Calculated properties

Within r²SCAN, Th2Ta4Al7 (R-3m) is found to have an E_f of -0.30 eV per atom.

Within r²SCAN, MnOsRuSn (F-43m, cubic) is found to have an E_f of -0.04 eV per atom.

Within r²SCAN, Nb20O53W (P4/m, tetragonal) is found to have an E_f of -2.77 eV per atom.

Within r2SCAN+rVV10, Ba3O3Pb2 (Cmcm, orthorhombic) is found to have an E_f of -2.10 eV per atom.

Within r2SCAN+rVV10, AlSb (Pbam, orthorhombic) is found to have an E_f of -0.19 eV per atom. Experimentally, AlSb (zincblende, F-43m) has a formation enthalpy of -50.4 kJ/mol (298.15 K).

Within r²SCAN, L21 MnRu2Sb is found to have an E_f of -0.24 eV per atom.

Ti3Au2ZnGa6 (P4/mmm) was studied in r2SCAN+rVV10, where its E_f equals -0.43 eV per atom.

CsHf8N16Zr4 (R-3m, rhombohedral) was studied in r²SCAN, where its E_f equals -1.71 eV per atom.